| formula | space group | method | result |
|---|---|---|---|
| RhIr3 | Pm-3m | r2SCAN | nearest neighbours (Rh–Ir) 2.71 Å |
| monoclinic Cd$_{5}$MnCl$_{12}$ | C2/m | r2SCAN+U+rVV10 | nearest neighbours (Mn–Cl) 2.56 Å; nearest neighbours (Cd–Cl) 2.63 Å |